{"formula": "ordered Mg0.2Zn0.8O", "sg": "Immm, No. 71", "xc": "MACE-MPA-0 (machine-learned potential)", "volume [Å³/atom]": 10.1}
{"formula": "CuMoO4", "sg": "Cmcm", "xc": "TASK", "largest spin moment on one atom [μB]": 0.690}
{"formula": "CaZn2O3", "sg": "I-4m2", "xc": "DFT (r2SCAN)", "density [g/cm³]": 4.478, "mean distance to the nearest neighbour [Å]": 2.033, "lattice constant a [Å]": 3.436, "mean distance from the Ca site to its 4 nearest neighbours [Å]": 2.213}
{"formula": "PbZrO3", "sg": "R-3c", "case": "+4.5% shear strain between [1-100] and [0001]", "xc": "DFT (r2SCAN)", "onset of strong absorption (10 per μm) [eV]": 3.892, "reflectance at 589 nm [%]": 19.30, "refractive index at 589 nm": 2.567, "extinction coefficient at 589 nm": 0.000, "refractive index at 193 nm": 2.542, "extinction coefficient at 193 nm": 1.834, "experimental value": "unstrained PbZrO3 (Pbam): refractive index 2.2 (at 589 nm, greatest principal value)"}